Simulation summary

According to transition-state theory on rev-vdW-DF2//r2SCAN+rVV10, MoOF4 adsorbed on a full inhibitor layer of aniline (bound by aniline → C6H6N* + ½ H2; 2.6 per nm²) on pristine Mo(110) (1.54 nm² cell, gas at 10 Pa) (remark: not checked against measurements; each molecule is taken to wait as the bound ion; its electronic state is in doubt; the adsorbed precursor is ionized, so this holds only at about one per cell; with estimated vibrations) has a lg θ_eq for molecular adsorption at 400 °C, with no reactions considered of -2.0.